{"compound": "Ta3NbO10", "space_group": "Cm, no. 8", "system": "pressure: 4 GPa", "method": "DD-PBE0", "theoretical Eg [eV]": 3.44}